With r2SCAN+rVV10, we obtain for the ligand transfer F* + Sn(acac)2 → acac* + SnF(acac), which hands acac to a top Ca atom (originally bonded to 7 F) on CaF2 (111) (1.52 nm² slab cell) a product-state length of the new O-Ca bond of 2.28 Å.